Calculated properties

compound	case	theory	remark	result
Ge(111) with a single hydrogen atom chemisorbed on each first-layer germanium atom	etch step (*Ge)SiHCl2 + H2O(g) → *GeH + SiHCl2(OH)(g) (H2O breaking the last Si-Ge back bond), 1.25 nm² cell	HSE06-D3(BJ)//r²SCAN+rVV10 with a ωB97M-V cluster correction	not checked against measurements	adsorption energy E_ads before reaction (negative = exothermic) -0.17 eV; relative energy of the separated products (separated reactants = 0) -0.51 eV; ΔE (separated reactants → adsorbed products) -0.81 eV; desorption energy of the gas-phase product 0.30 eV
non-crystalline SiO2 bearing 4.1 fluorine atoms per nm²	etch step (*O)3SiF + CF4(g) → (*O)2SiF2 + *OCF3 (CF4 breaking the Si-O back bond), at the Si that starts bonded to F at 1.56, O at 1.61, O at 1.62 and O at 1.64 Å, whose 1.64 Å bond breaks, 1.45 nm² cell	HSE06-D3(BJ)//r²SCAN+rVV10	not checked against measurements; one patch of a glass that a learned potential made; one site of one small amorphous model; the surface is metastable, as it has a lower form	adsorption energy E_ads before reaction (negative = exothermic) -0.23 eV; reaction energy ΔEr (product relative to isolated reactants) -1.28 eV
amorphous Al2O3 with an areal OH density of 7.2 groups/nm²	reaction O-H* + Si2Cl6 → O-Si(SiCl3)Cl2* + HCl (first ligand exchange; SiCl3 = trichlorosilyl), 1.11 nm² cell	r²SCAN+rVV10	not checked against measurements; one patch of a glass that a learned potential made; other bonds change too	E_ads before reaction (negative = bound) -1.35 eV; reaction energy after desorption of the gaseous product, relative to the separated reactants -1.28 eV; ΔE_rxn from the separated reactants to the adsorbed products, prior to desorption -1.72 eV; product desorption energy 0.45 eV
clean Si(100) with a buckled-dimer p(2×2) reconstruction	reaction Sn(NMe2)4 → Sn(NMe2)3* + NMe2* (dissociative adsorption), 1.18 nm² cell	RPBE//r²SCAN+rVV10	not checked against measurements	adsorption energy E_ads of the reactant (negative = exothermic) 0.28 eV; ΔE_rxn (separated reactants → product) -2.51 eV; reaction energy from separated reactants to product at the most stable site found -2.98 eV
β-Si3N4(0001) with 6.0 NH2 and 6.0 NH per nm²	reaction N-Zr(NEtMe)3* + N2H4 → N-Zr(NEtMe)2(NHNH2)* + HNEtMe (co-reactant's ligand exchange; following N-H* + Zr(NEtMe)4 → N-Zr(NEtMe)3* + HNEtMe; the grafted Zr is bonded to one NH and one NH2 of the surface), 1.50 nm² cell	HSE06-D3(BJ)//r²SCAN+rVV10 with a ωB97M-V cluster correction	not checked against measurements; includes a rearrangement of the surface	adsorption energy E_ads of the reactant (negative = exothermic) -0.78 eV
clean anatase TiO2(001)	etch step *TiCl2 + HCl(g) → *TiCl2-Cl + H (on 1 O) (HCl splitting its H-Cl bond; once the site has reacted with 2 HCl), 1.28 nm² cell	HSE06-D3(BJ)//r²SCAN+rVV10	not checked against measurements; the reference surface relaxed to a lower form; the surface is metastable, as it has a lower form	E_ads before reaction (negative = bound) -0.29 eV; ΔE from the separated reactants to the product -0.84 eV